Computed values

Sr3BAsO3 (#194) by a learned potential, at 300 K with vibrations, on a structure that the potential relaxed and DFT didn't -> vibrationally corrected equilibrium volume at 300 K (machine learning interatomic potential) 19.53 Å^3/atom